First-principles data

compound  symmetry  system  theory  remark  volume [Å³/atom]
tetragonal Zr$_4$NiCo  #97  -  DFT-PBEsol  -  18
delafossite YCuO$_2$  #166  -  vdW-DF3-opt1  -  15
tetragonal Ga$_2$MoWO$_8$F$_2$  #115  -0.8% uniaxial deformation along [100]  PET-OMat-S+D3(BJ) (machine-learned potential)  -  13
Mg4Zn3O7  I4/mmm  -  DFT-r2SCAN  -  9
hexagonal Re$_3$N  #187  -  DFT-PBEsol  -  12
La3ZnCdSn2  Imm2  -  TM  -  29
tetragonal Al$_4$AsSb$_3$  #115  +1% uniaxial deformation along [100]  DFT-PBEsol  -  28
As4Se3  R-3m  -  DFT (LDA)  doubtful: it relaxed to a cell whose proportions differ from the given one's by over 8%  21
Au2InCuSb2  R3m  -  PET-OMat-S (machine-learned potential)  -  23
Al8CoPtNi2  C2/m  -  PET-OMat-S (machine-learned potential)  -  14
orthorhombic NbW$_2$RuC$_4$  #35  -  DFT-PBEsol  -  10
monoclinic TaV$_3$CN  #8  -  PET-OMat-S (machine-learned potential)  -  12